First-principles data

1. amorphous In-Zn oxide (In:Zn = 1:5), Zn atom (bonded to 4 O at 1.91 to 2.03 Å) (the highest in coupling of 3 such), defect-free, quenched sample 4: LAK on r2SCAN geometries (remark: such values missed their lab check; a learned potential made the glass) C_Q(⁶⁷Zn) 26.4 MHz
2. amorphous In-Ga-Zn oxide (In:Ga:Zn = 1:3:6), Zn atom (bonded to 4 O; 3.42 Å from the defect) (the lower in coupling of 2 such) at an O vacancy with one H 2.5 Å away (charge -1; as H on metal; the missing O was bonded to 1 Ga and 2 Zn; the metals nearest to the vacant site are Zn at 1.3 Å, Ga at 1.7 Å, Ga at 2.8 Å, Zn at 2.9 Å and Zn at 3.4 Å): r²SCAN (remark: such values missed their lab check; a learned potential made the glass; metals trap two of the electrons, and in HSE06 such forms are almost never as stable as charge +1) C_Q(⁶⁷Zn) 18.7 MHz, electric field gradient asymmetry parameter 0.72
3. amorphous oxide with a metal composition of In:Ga:Zn = 10:1:1, Zn atom (bonded to 5 O; to 4 O without the defect; 3.51 Å from the defect) at an O vacancy holding one H (charge -1; as H on metal; the missing O was bonded to 2 In and 1 Ga; nearest metals In at 1.6 Å, In at 2.1 Å, Ga at 2.4 Å, Zn at 3.6 Å and In at 3.9 Å): HSE06 on r2SCAN geometries (remark: such values missed their lab check; a learned potential made the glass; it may ionize in a larger cell; metals trap two of the electrons, and in HSE06 such forms are almost never as stable as charge +1) C_Q(⁶⁷Zn) 16.9 MHz
4. amorphous indium zinc oxide with an atomic In:Zn ratio of 1:2, Zn atom (bonded to 4 O at 1.90 to 2.05 Å), undefected host, quenched structure no. 6: r2SCAN with semicore states (remark: such values missed their lab check; a learned potential made the glass) C_Q(⁶⁷Zn) -20.9 MHz
5. amorphous Ga-Zn oxide (Ga:Zn = 2:1), Zn atom (bonded to 5 O; 3.06 Å from the defect) at an O vacancy (charge 0; the missing O was bonded to 2 Ga and 1 Zn; nearest metals Ga at 1.4 Å, Ga at 1.5 Å, Zn at 2.1 Å, Zn at 3.1 Å and Ga at 3.1 Å): LAK on r2SCAN geometries (remark: such values missed their lab check; a learned potential made the glass) C_Q(⁶⁷Zn) -8.4 MHz
6. amorphous oxide with a metal composition of In:Ga:Zn = 1:1:4, Zn atom (neighbours O at 1.97, 2.01 and 2.01 Å; H at 1.65 Å; nearest metal Zn at 2.57 Å; 1.65 Å from the defect) at an O vacancy holding one H (charge +1; as H on metal; the missing O was bonded to 1 In and 2 Zn; nearest metals Zn at 1.7 Å, Zn at 1.7 Å, Zn at 2.8 Å, In at 3.0 Å and In at 3.3 Å): r²SCAN (remark: such values missed their lab check; a learned potential made the glass; includes a lasting rearrangement of the glass) C_Q(⁶⁷Zn) 19.8 MHz, electric field gradient asymmetry parameter 0.43
7. amorphous Ga-Zn oxide (Ga:Zn = 1:5), Zn atom (bonded to 4 O at 1.94 to 2.06 Å) (the higher in coupling of 2 such), defect-free, quenched sample 3: r2SCAN with semicore states (remark: such values missed their lab check; a learned potential made the glass) C_Q(⁶⁷Zn) 20.7 MHz
8. amorphous indium zinc oxide with an atomic In:Zn ratio of 2:1, Zn atom (bonded to 4 O; 3.84 Å from the defect) at interstitial H (charge +1; as a hydroxyl; nearest metals Zn at 2.4 Å, In at 2.5 Å, Zn at 2.5 Å, In at 2.9 Å and Zn at 3.1 Å): HSE06 on r2SCAN geometries (remark: such values missed their lab check; a learned potential made the glass) C_Q(⁶⁷Zn) 35.3 MHz
9. amorphous Ga-Zn oxide (Ga:Zn = 1:2), Zn atom (with a share of the trapped electrons; neighbours O at 1.94, 1.98 and 2.00 Å; nearest metal Zn at 2.50 Å; 1.76 Å from the defect) at an O vacancy with one H 3.9 Å away (charge -1; as H on metal; the missing O was bonded to 4 Zn; the metals nearest to the vacant site are Zn at 1.6 Å, Zn at 1.8 Å, Zn at 1.9 Å, Zn at 2.1 Å and Zn at 2.9 Å): HSE06 on r2SCAN geometries (remark: such values missed their lab check; a learned potential made the glass; it may ionize in a larger cell; metals trap two of the electrons, and in HSE06 such forms are almost never as stable as charge +1) C_Q(⁶⁷Zn) 14.0 MHz, electric field gradient asymmetry parameter 0.49
10. amorphous oxide with a metal composition of In:Ga:Zn = 2:1:3, Zn atom (bonded to 4 O; 3.00 Å from the defect) at interstitial H (charge -1; as a hydroxyl; nearest metals Zn at 2.4 Å, Ga at 2.4 Å, In at 2.6 Å, In at 2.8 Å and Zn at 3.0 Å): LAK on r2SCAN geometries (remark: such values missed their lab check; a learned potential made the glass; metals trap two of the electrons, and in HSE06 such forms are almost never as stable as charge +1) C_Q(⁶⁷Zn) -25.5 MHz
11. amorphous gallium zinc oxide with an atomic Ga:Zn ratio of 1:1, Zn atom (bonded to 4 O; 3.53 Å from the defect) at an O vacancy holding one H (charge -1; as H on metal; the missing O was bonded to 2 Ga and 1 Zn; nearest metals Zn at 1.7 Å, Ga at 1.9 Å, Zn at 2.5 Å, Zn at 3.0 Å and Ga at 3.1 Å): LAK on r2SCAN geometries (remark: such values missed their lab check; a learned potential made the glass; metals trap two of the electrons; includes a lasting rearrangement of the glass) C_Q(⁶⁷Zn) 17.6 MHz
12. amorphous indium zinc oxide with an atomic In:Zn ratio of 1:3, Zn atom (bonded to 4 O; 3.42 Å from the defect) at interstitial H (charge -1; as a hydroxyl; nearest metals Zn at 2.4 Å, Zn at 2.7 Å, Zn at 2.7 Å, In at 2.8 Å and In at 2.9 Å): r²SCAN (remark: such values missed their lab check; a learned potential made the glass; it may ionize in a larger cell; metals trap two of the electrons, and in HSE06 such forms are almost never as stable as charge +1; includes a lasting rearrangement of the glass) C_Q(⁶⁷Zn) -18.9 MHz, electric field gradient asymmetry parameter 0.73
13. amorphous indium zinc oxide with an atomic In:Zn ratio of 5:1, Zn atom (bonded to 4 O; 3.41 Å from the defect) at an O vacancy with one H 3.4 Å away (charge -1; as H on metal; the missing O was bonded to 3 In and 1 Zn; the metals nearest to the vacant site are In at 1.7 Å, In at 2.0 Å, In at 2.4 Å, In at 2.5 Å and Zn at 3.7 Å): HSE06 on r2SCAN geometries (remark: such values missed their lab check; a learned potential made the glass; the structure isn't a minimum in HSE06; it may ionize in a larger cell; metals trap two of the electrons, and in HSE06 such forms are almost never as stable as charge +1) C_Q(⁶⁷Zn) 23.1 MHz
14. amorphous oxide with a metal composition of In:Ga:Zn = 5:1:6, Zn atom (bonded to 4 O; 3.05 Å from the defect) at interstitial H (charge -1; as a hydroxyl; nearest metals Zn at 2.3 Å, Zn at 2.6 Å, In at 2.7 Å, In at 2.9 Å and In at 2.9 Å): LAK on r2SCAN geometries (remark: such values missed their lab check; a learned potential made the glass; it may ionize in a larger cell; metals trap two of the electrons, and in HSE06 such forms are almost never as stable as charge +1; includes a lasting rearrangement of the glass) C_Q(⁶⁷Zn) 20.0 MHz
15. amorphous InGaZnO4 generated with a cooling rate of 3 K/ps, Zn atom (bonded to 4 O; to 5 O without the defect; 2.64 Å from the defect) at an O vacancy (charge +2; the missing O was bonded to 2 In and 1 Ga; nearest metals Ga at 2.3 Å, In at 2.5 Å, Zn at 2.6 Å, In at 2.9 Å and Zn at 3.2 Å): LAK on r2SCAN geometries (remark: such values missed their lab check; a learned potential made the glass; includes a lasting rearrangement of the glass) C_Q(⁶⁷Zn) 36.3 MHz
16. amorphous oxide with a metal composition of In:Ga:Zn = 4:1:1, Zn atom (bonded to 5 O; 3.94 Å from the defect) at interstitial H (charge -1; as H on metal; nearest metals Ga at 1.6 Å, In at 2.0 Å, In at 3.1 Å, In at 3.3 Å and In at 3.4 Å): HSE06 on r2SCAN geometries (remark: such values missed their lab check; a learned potential made the glass; usually not the lowest form at this charge; includes a lasting rearrangement of the glass) C_Q(⁶⁷Zn) 16.7 MHz